cubic O8SiSn6 [F-43m] by r²SCAN -> net magnetic moment 0.00 μB/atom